DFT results

Within DFT-r2SCAN, In4Cr (Im-3m) is found to have a maximum atomic magnetic moment μ_max of 3.04 μB, a magnetization of 0.00 T, an abs(P(EF)) of 0.00 % and an energy advantage of parallel spin alignment over the best alternative arrangement of -329 meV per magnetic atom.